Simulation summary

## 4H-carborundum, point defect Nb_Si, 4H polytype, charge 0, spin 1/2, on the quasi-cubic site of Si, about C1 symmetry, nucleus: Si with 4 C at 1.86 to 1.90 Å, 3.22 Å from the atom with the most spin
HSE06 results
remark: not fully relaxed
integrated spin magnetization in the atom's Voronoi volume: 0.013 electrons
spin-up minus spin-down s occupation in the atom's PAW sphere: 0.004 electrons
integrated p spin density inside the atomic PAW sphere: 0.004 electrons
atomic d spin population ρd (PAW sphere): 0.001 electrons

## o-hafnium dioxide in Pca21, Al_Hf-Si_Hf associate, charge 0, spin 1/2, about C1 symmetry, nucleus: Si with 4 O at 1.64 to 1.67 Å, part of the defect, 2.82 Å from the atom with the most spin
DD-PBE0 on HSE06 geometries results
remark: a lower, rearranged state exists; the electron may be partly the host's own
integrated spin magnetization in the atom's Voronoi volume: -0.004 electrons